Computed values

## a-InGaZnO (In:Ga:Zn = 3:1:2), O atom (neighbours Zn at 1.88 Å (which has 4 O), Zn at 1.91 Å (4 O), In at 2.14 Å (6 O)), defect-free, quenched sample 2, 1 eV broadening, energy scale calibrated to ZnO's measured peak
r²SCAN with half a core hole results
remark: such values missed their lab check; a learned potential made the glass
onset of the O K-edge absorption (where the cross-section reaches 0.25 Mb): 531.36 eV
centroid of the O K-edge absorption (over 528 to 548 eV): 538.60 eV
peak energy of the O K-edge absorption (1st of 4 peaks): 534.3 eV
peak energy of the O K-edge absorption (2nd of 4 peaks): 536.4 eV
peak energy of the O K-edge absorption (3rd of 4 peaks): 540.2 eV
peak energy of the O K-edge absorption (4th of 4 peaks): 546.5 eV

## a-TiO2 slab with 4.1 surface OH per nm², reaction [C2H5O]* + Ru(tmm)(CO)3 → [C2H5O]Ru(tmm)(CO)2* + CO (Ru(tmm)(CO)3 = tricarbonyl(trimethylenemethane)ruthenium) at a full inhibitor layer of ethanol (bound by EtOH + OH* → C2H5O* + H2O; 4.1 per nm²), less one molecule per cell,, 1.46 nm² cell
rev-vdW-DF2//r²SCAN+rVV10 results
remark: not checked against measurements; an unconfirmed saddle; one patch of a glass that a learned potential made
transition-state energy (relative to the separated reactants): 1.20 eV
activation barrier (from the adsorbed state): 1.72 eV

## O-vacancy defect near the interface of an amorphous ZrO2 film on amorphous Al2O3, 1.8 Å into the amorphous ZrO2 from interface 1, at a site bonded to 4 Zr
TASK results
remark: one site in one model; shallow levels aren't counted; a lower structure may be missing
stable charge with the Fermi level at the VBM of amorphous ZrO2: 2 e
stable charge with the Fermi level at the CBM of amorphous ZrO2: 0.00 e

## beta-Si3N4, complex formed by a N monovacancy and a Si-on-N antisite defect, on the N site with 3 Si neighbours at a mean 1.74 Å and the N site with 3 Si neighbours at a mean 1.74 Å, net spin 0 μB at charge -2 and 1 μB at charge -3
DFT (r2SCAN) results
mass-weighted displacement ΔQ between the charge states (-2/-3): 1.54 amu^½ Å
largest displacement of an atom between the charge states (-2/-3): 0.13 Å

## addition of neutral C3H4O4 to [B(OH)3] yielding [B(C3H3O4)(OH)2(H2O)] in aqueous medium, ligand, in any protonation state: malonate
r²SCAN-D4/SMD//B3LYP-D4 with 12 explicit outer waters results
remark: not checked against measurements, and ωB97M-V/SMD's mean absolute error on binding constants is 1.8 log units
log10 of the equilibrium constant at 25 °C: -3.5

## Ga2O3 in the amorphous state, O atom (bonded to 3 Ga; 2.59 Å from the defect) at an O vacancy (charge 0; the missing O was bonded to 2 Ga; nearest metals Ga at 1.3 Å, Ga at 1.6 Å, Ga at 3.0 Å, Ga at 3.5 Å and Ga at 3.7 Å)
DFT (r2SCAN) results
remark: such values missed their lab check; a learned potential made the glass; includes a lasting rearrangement of the glass
quadrupole coupling C_Q of ¹⁷O: 3.44 MHz
field-gradient asymmetry η: 0.24

## amorphous ternary oxide containing indium and gallium in a mole ratio of 2 to 1, In atom (bonded to 5 O at 2.06 to 2.27 Å), defect-free, quenched sample 1
r²SCAN with semicore states results
remark: such values missed their lab check, which had only other elements; a learned potential made the glass
quadrupole coupling C_Q of ¹¹⁵In: -295 MHz

## a shorted capacitor of tetragonal (P4mm) PbTiO3 (001) between RuO2-ended SrRuO3(001) electrodes, 17 cation planes thick, ending in PbO, cubic perovskite SrRuO3 strained to fit the film, abrupt single-domain model, with Ba in place of all the outermost cations at its top interface, polarized toward the top interface
LDA on r²SCAN+rVV10 geometries results
remark: not checked against measurements; carriers spilled into the film in r2SCAN+rVV10, so barriers and fields reflect a pinned band edge, not the interface; a band edge is near the Fermi level in r2SCAN+rVV10, so carriers may spill into the film in the reference capacitor
shift of the top interface's electron barrier from the stoichiometric interface's: -0.13 eV

## free pair of neutral aluminum and argon atoms, lowest electronic state found
scalar-relativistic r²SCAN results
energy of the next electron configuration found above the lowest (0.35 Å apart): 0.43 eV
energy of the next electron configuration found above the lowest (0.5 Å apart): 0.77 eV
energy of the next electron configuration found above the lowest (0.6 Å apart): 0.51 eV
energy of the next electron configuration found above the lowest (0.8 Å apart): 0.92 eV
energy of the next electron configuration found above the lowest (0.9 Å apart): 0.06 eV
energy of the next electron configuration found above the lowest (1 Å apart): 0.89 eV

## LaGa6 (P4/nbm), r2SCAN structure
r²SCAN + Boltzmann transport with a constant mean free path results
remark: this method missed its lab check; so anisotropic that a polycrystal's value can lie far from the mean
ordinary weak-field Hall coefficient at 295 K (negative if electron-like) (field along a): -11.3 ×10⁻¹⁰ m³/C
ordinary weak-field Hall coefficient at 295 K (negative if electron-like) (field along c): -5.09 ×10⁻¹⁰ m³/C
ordinary weak-field Hall coefficient at 295 K (negative if electron-like) (averaged over directions): -9.21 ×10⁻¹⁰ m³/C

## the third intermediate in the aqueous cleavage of the Si-N bond of Si(NH2)2(OH)-NHSiH3 (a cluster model of silicon nitride) by HF with HCl, 3 further explicit waters, etchant at 1 mol/L, its parts already together, associative path; at this point: adduct
ωB97M-V/SMD//B3LYP-D4 results
Si-N Wiberg bond order (bond to the leaving group): 0.62
intrinsic atomic orbital charge on the central Si: 1.80 e
intrinsic atomic orbital charge on the leaving N: -1.17 e
Si-F Wiberg bond order (new bond): 0.49

## bond scission of adsorbed SiH3CH2CHCH2 that gives CH2CHCH2* and SiH3* on the Si-terminated (111) surface of NiSi2
r²SCAN+rVV10//rev-vdW-DF2 results
remark: the same calculation in rev-vdW-DF2 missed its lab check
activation barrier from the adsorbed reactant: 1.17 eV
energy of the transition state relative to the gas-phase reactant: -0.06 eV

## gaseous AlH2, name: aluminium dihydride
binary-encounter-Bethe (BEB) theory on Hartree-Fock orbitals with an ωB97M-V threshold results
remark: not checked against measurements
total electron-impact ionization cross section at 8 eV: 0.0552 Å²
total electron-impact ionization cross section at 10 eV: 0.512 Å²
total electron-impact ionization cross section at 12 eV: 0.953 Å²
total electron-impact ionization cross section at 15 eV: 1.82 Å²
total electron-impact ionization cross section at 20 eV: 3.14 Å²
total electron-impact ionization cross section at 30 eV: 4.42 Å²

## the gas-phase reaction TiCl3(NEt2) → TiCl2(NEt2) + Cl
a collision-limit estimate on CCSD(T)//PBE0-D3(BJ) results
remark: not checked against measurements
log10 of an upper bound on the high-pressure rate constant in s⁻¹ (200 °C): -28.1
log10 of an upper bound on the high-pressure rate constant in s⁻¹ (300 °C): -20.3
log10 of an upper bound on the high-pressure rate constant in s⁻¹ (400 °C): -14.7

## Al8Mo3 (C2/m), Al interstitial, cell with β = 101°
RPBE + transition-state theory with r²SCAN vibrations results
remark: the same calculation in r2SCAN missed its lab check on diffusion in compounds
log10 of the defect's own diffusion coefficient in cm²/s at 300 °C (along a): -12.3

## methyl-terminated amorphous SiO2 with residual OH (2.8 Si-CH3 and 1.4 OH per nm²), a model of SiOCH, phenol adsorbed, 1.45 nm² cell
ωB97M-V//r²SCAN+rVV10 results
remark: not checked against measurements; one patch of a glass that a learned potential made; the slab may have a lower form
molecular adsorption energy (negative if bound): -0.89 eV